{"formula": "Nb4Si3GeS4", "sg": "I-42m", "xc": "rVV10", "remark": "without LO-TO splitting", "highest-frequency Γ mode without LO–TO splitting [cm-1]": 440}